diamond cubic silicon (space group Fd-3m), zinc–germanium complex (Zn$_{Si}$–Ge$_{Si}$), charge 0, spin 1, about Cs symmetry, nucleus: Si with 3 Si at 2.35 to 2.36 Å and 1 Ge at 2.40 Å, 2.4 Å from the atom with the most spin, mean of 2 alike by DD-PBE0 on HSE06 geometries (remark: the ground state is unsure; the isotropic part lacks core polarization) -> isotropic ²⁹Si hyperfine coupling a -1.47 MHz, axial ²⁹Si hyperfine coupling b (A∥ = a + 2b) -2.49 MHz
sinoite (disilicon dinitride oxide), silicon–oxygen divacancy (v$_{Si}$–v$_{O}$), charge 0, spin 1, about C1 symmetry, nucleus: Si with 1 O at 1.63 Å and 3 N at 1.69 to 1.74 Å, 1.69 Å from the atom with the most spin, the higher in isotropic coupling's size of 2 such by HSE06 hybrid DFT (remark: the ground state is unsure; the isotropic part lacks core polarization) -> isotropic ²⁹Si hyperfine coupling a 15.6 MHz, axial ²⁹Si hyperfine coupling b (A∥ = a + 2b) -1.04 MHz
4H-silicon carbide, oxygen–nitrogen complex (O$_{i}$–N$_{C}$), 4H polytype, charge 0, spin 1/2, on the quasi-cubic site of C, about Cs symmetry, nucleus: Si with 4 C at 1.88 to 1.89 Å, 2.71 Å from the atom with the most spin, mean of 2 alike by r²SCAN on HSE06 geometries (remark: this charge is never the stable one; the isotropic part lacks core polarization) -> isotropic ²⁹Si hyperfine coupling a -21.3 MHz, axial ²⁹Si hyperfine coupling b (A∥ = a + 2b) -0.68 MHz
beta-Si3N4 (space group P63/m), Ti on Si's site, charge -1, spin 1/2, about Cs symmetry, nucleus: Si with 4 N at 1.67 to 1.74 Å, 3.13 Å from the atom with the most spin by r²SCAN on HSE06 geometries (remark: the isotropic part lacks core polarization) -> isotropic ²⁹Si hyperfine coupling a -19.8 MHz, axial ²⁹Si hyperfine coupling b (A∥ = a + 2b) -1.26 MHz
alpha-quartz silica (space group P3$_2$21), carbon replacing silicon, charge +1, spin 1/2, about C1 symmetry, nucleus: Si with 4 O at 1.61 to 1.62 Å, 4.18 Å from the atom with the most spin by r²SCAN on HSE06 geometries (remark: the isotropic part lacks core polarization) -> isotropic ²⁹Si hyperfine coupling a 1.43 MHz, axial ²⁹Si hyperfine coupling b (A∥ = a + 2b) -0.16 MHz